At the r2SCAN+SOC level, monoclinic Li3Y2ScSe6 (space group C2/m, no. 12) shows a valence spin splitting of 0.00 meV, a valence spin splitting coefficient α of 0.00 eV Å, a conduction spin splitting of 0.00 meV and a conduction spin splitting coefficient α of 0.00 eV Å.

At the r2SCAN+U level, rhombohedral Rb4MnF6 (space group R-3c, no. 167) shows a formation energy of -2.94 eV/atom.

According to r2SCAN+U, monoclinic Li4FeRhO6 (space group C2, no. 5) has a nearest neighbours (Rh–O) of 1.97 Å, a nearest neighbours (Fe–O) of 1.98 Å and a nearest neighbours (Li–O) of 2.04 Å.

According to DFT-r2SCAN, Ba4Ir3O10 (space group Cmce) has an absorption of a small sphere in water (400 to 700 nm) of 4.5 μm²/μm³ and an absorption of a small sphere in water (700 to 1350 nm) of 13 μm²/μm³.

According to DFT-r2SCAN, orthorhombic La3Ir (space group Pnma, no. 62) has a states at the Fermi level of 0.98 per eV per atom.

At the DFT-r2SCAN level, monoclinic Ag7Au2In2 (space group C2/m, no. 12) shows a states at the Fermi level per eV per atom of its element (Ag 4d) of 0.045, a states at the Fermi level per eV per atom of its element (Au 5d) of 0.072, a states at the Fermi level per eV per atom of its element (In 5s) of 0.099 and a states at the Fermi level per eV per atom of its element (In 5p) of 0.55.

According to DFT-HSE06, monoclinic Li2PuF8 (space group C2/m, no. 12) has a calculated least direct gap of 2.70 eV.

At the r2SCAN+rVV10 level, tetragonal CaIrSn (space group P4/nmm, no. 129) shows a states at the Fermi level of 0.46 per eV per atom.

At the DFT-r2SCAN level, Y2Co2Zn (space group Immm) shows a mean Bader basin volume (Y) of 16.6 Å³, a mean Bader basin volume (Co) of 20.1 Å³ and a mean Bader basin volume (Zn) of 19.6 Å³.

At the DFT-r2SCAN level, monoclinic Hg2AsP2Cl (space group C2/c, no. 15) shows a field gradient Vzz (As) of 13.4 ×10²¹ V/m², a field gradient's asymmetry (As) of 0.91, a quadrupole coupling size (As) of 101 MHz, a highest NQR line (As) of 56.8 MHz, a field gradient Vzz (P) of -6.63 ×10²¹ V/m² and a field gradient's asymmetry (P) of 0.67.

At the DFT-r2SCAN level, orthorhombic ZrNb2C3 (space group Immm, no. 71) shows an absorption of a small sphere in water (400 to 700 nm) of 15 μm²/μm³ and an absorption of a small sphere in water (700 to 1350 nm) of 9.7 μm²/μm³.

According to DFT-r2SCAN, orthorhombic Y4Pt3Sn (space group Pmm2, no. 25) has a states at the Fermi level of 0.73 per eV per atom.